First-principles data

Q: What does TM give for Cr3N5W2 in #187?
A: The density of states within about 0.2 eV of the Fermi level is 0.827 states/eV per atom.

Q: What does HSE give for Cu8V in #139 (remark: not the ground state)?
A: The density of states within about 0.2 eV of the Fermi level is 0.284 states/eV per atom, the spin polarisation near the Fermi level is 2.07 % and the largest spin moment on one atom is 2.379 μB.

Q: What does r²SCAN give for NiPd5Si3 in #119 (-1.5% uniaxial deformation along [100], cell otherwise fixed)?
A: The density of states within about 0.2 eV of the Fermi level is 0.469 states/eV per atom, the energy relative to the unstrained cell is 2.818 meV/atom and the uniaxial stress, positive in tension is -3.921 GPa.

Task: estimate the PBEsol+SOC result for Co4Rh in #87 (under an applied pressure of 8 GPa).
Answer: density of states within about 0.2 eV of the Fermi level 1.424 states/eV per atom, largest spin moment on one atom 1.627 μB and largest orbital moment on one atom, in size 0.070 μB

Q: What does r²SCAN give for BaCu3O4 in #65 (ε_[100] = -2.25%, uniaxial) (remark: doubtful: the run may have ended in a false, metastable or unconverged electronic or spin state)?
A: The density of states within about 0.2 eV of the Fermi level is 0.364 states/eV per atom.

Q: What does r²SCAN give for HfIr3 in #221 (under an applied pressure of 2 GPa)?
A: The density of states within about 0.2 eV of the Fermi level is 0.655 states/eV per atom, the mean Fermi velocity is 5.118 10⁵ m/s, the shear modulus (Hill average) is 172.7 GPa, the Young's modulus (Hill average) is 436.8 GPa, the elastic constant C11 is 461.3 GPa and the elastic constant C12 is 234.1 GPa.

Task: estimate the HSE result for Pd6AuAl2 in Fmmm.
Answer: density of states within about 0.2 eV of the Fermi level 0.276 states/eV per atom

Q: What does MS0 give for CoHf4Ru3 in #47 ((001) in-plane biaxial strain of +1%, no out-of-plane cell relaxation)?
A: The density of states within about 0.2 eV of the Fermi level is 0.383 states/eV per atom, the spin polarisation near the Fermi level is 43.97 % and the largest spin moment on one atom is 1.507 μB.

Task: estimate the GGA-PBEsol result for Ag3Nb5 in #35 (in the unit cell of W5Ag3).
Answer: density of states within about 0.2 eV of the Fermi level 0.756 states/eV per atom

Q: What does SCAN+rVV10 give for Ir4MgSc in #216?
A: The density of states within about 0.2 eV of the Fermi level is 0.868 states/eV per atom.

Task: estimate the GGA-PBEsol result for HfTaW2 in #225.
Answer: density of states within about 0.2 eV of the Fermi level 1.079 states/eV per atom, mean Fermi velocity 5.954 10⁵ m/s, shear modulus (Hill average) 75.94 GPa, Young's modulus (Hill average) 204.9 GPa, elastic constant C11 323.8 GPa and elastic constant C12 178.0 GPa

Q: What does GGA-PBEsol give for B3Ga2N3P2 in #119 (under an applied pressure of 9 GPa) (remark: doubtful)?
A: The density of states within about 0.2 eV of the Fermi level is 0.236 states/eV per atom.

Task: estimate the GGA-PBEsol result for CoFe in #12 ((001) in-plane biaxial strain of -1.5%).
Answer: density of states within about 0.2 eV of the Fermi level 1.721 states/eV per atom, mean Fermi velocity 2.294 10⁵ m/s, largest spin moment on one atom 0.000 μB, energy relative to the unstrained cell 6.589 meV/atom and mean in-plane stress, positive in tension -7.515 GPa
Experimentally, unstrained CoFe (Pm-3m) has an ordered moment of 2.9 μB (for Fe, ordered alloy, neutron diffraction and magnetometer).

Q: What does GGA-PBEsol give for FeSi2Ti2 in #12 ((001) in-plane biaxial strain of -3%, no out-of-plane cell relaxation)?
A: The density of states within about 0.2 eV of the Fermi level is 0.510 states/eV per atom, the energy relative to the unstrained cell is 37.63 meV/atom and the mean in-plane stress, positive in tension is -14.82 GPa.

Task: estimate the MS1 result for Nb3NiRu4 in #139.
Answer: density of states within about 0.2 eV of the Fermi level 0.751 states/eV per atom, spin polarisation near the Fermi level -76.43 % and largest spin moment on one atom 0.482 μB

Task: estimate the HISS result for ScFeC2 in Amm2 (+1.6% biaxial strain in the (001) plane).
Answer: density of states within about 0.2 eV of the Fermi level 0.248 states/eV per atom, spin polarisation near the Fermi level -43.97 % and largest spin moment on one atom 2.158 μB

Q: What does GGA-PBEsol give for Ir3NbV2 in #123?
A: The density of states within about 0.2 eV of the Fermi level is 1.007 states/eV per atom, the shear modulus (Hill average) is 128.6 GPa, the Young's modulus (Hill average) is 336.6 GPa, the elastic constant C11 is 512.1 GPa, the elastic constant C12 is 143.4 GPa and the elastic constant C13 is 221.6 GPa.

Task: estimate the r²SCAN result for Ta4VW in #12.
Answer: density of states within about 0.2 eV of the Fermi level 1.185 states/eV per atom

Q: What does GGA-PBEsol give for In2B2As3Sb in Fmm2 (at 1 GPa)?
A: The density of states within about 0.2 eV of the Fermi level is 0.101 states/eV per atom.

Task: estimate the r²SCAN result for Br2Cl4CsOsRb in #119 (remark: doubtful: the run may have ended in a false, metastable or unconverged electronic or spin state).
Answer: density of states within about 0.2 eV of the Fermi level 0.489 states/eV per atom and spin polarisation near the Fermi level -100 %

Q: What does r²SCAN give for ordered Mg3PdAl0.5Ga0.5 in #25 (ε_[010] = +1%, uniaxial)?
A: The density of states within about 0.2 eV of the Fermi level is 0.341 states/eV per atom and the uniaxial stress, positive in tension is 0.818 GPa.

Q: What does HSE give for AgAuIn4Yb2 in #38 (ε_[010] = +1.5%, uniaxial) (remark: doubtful)?
A: The density of states within about 0.2 eV of the Fermi level is 0.251 states/eV per atom.

Q: What does mBEEF give for Al2CoHf2Ir2Ni in #115?
A: The density of states within about 0.2 eV of the Fermi level is 0.421 states/eV per atom, the spin polarisation near the Fermi level is 31.04 % and the largest spin moment on one atom is 1.446 μB.

Task: estimate the r2SCAN+SOC result for Cu2InSn in #59 (input structure: Pmmn, No. 59).
Answer: density of states within about 0.2 eV of the Fermi level 0.328 states/eV per atom